Computed values

1. triclinic NaGaP2Se3S3 (P1): rVV10 formation energy -0.48 eV/atom
2. tetragonal ordered TiPtAuIn0.5Al0.5 (P-4m2): DFT (LDA) (remark: doubtful: it includes the strain energy of another functional's geometry) formation energy -0.63 eV/atom
3. orthorhombic La2Pt2Hg (Immm): MS-B86bl (remark: doubtful: it includes the strain energy of another functional's geometry) formation energy -0.94 eV/atom
4. rhombohedral MgLu2SiO6 (R-3): rev-vdW-DF2 (remark: doubtful: it includes the strain energy of another functional's geometry) formation energy -3.32 eV/atom